Computed values

According to harmonic transition-state theory on RPBE//rev-vdW-DF2, CH2CHCHC* dissociation to CHCHCHC* + H* at the (211) surface of rhodium has a log10 of the forward rate constant in s⁻¹ (200 °C) of 5.9, a log10 of the forward rate constant in s⁻¹ (300 °C) of 7.1, a log10 of the forward rate constant in s⁻¹ (400 °C) of 8.0 and a log10 of the backward rate constant in s⁻¹ (300 °C, per site at unit coverages) of 7.4.

At the harmonic transition-state theory on rev-vdW-DF2 level, C2H6(ads) → 2 CH3(ads) on Ni(111) (remark: this method missed its lab check on barriers) shows a log10 of the forward rate constant in s⁻¹ (200 °C) of -9.8, a log10 of the forward rate constant in s⁻¹ (300 °C) of -6.1, a log10 of the forward rate constant in s⁻¹ (400 °C) of -3.6, a log10 of the backward rate constant in s⁻¹ (300 °C, per site at unit coverages) of -4.9 and a log10 of the reaction probability per collision from the gas (300 °C) of -18.1.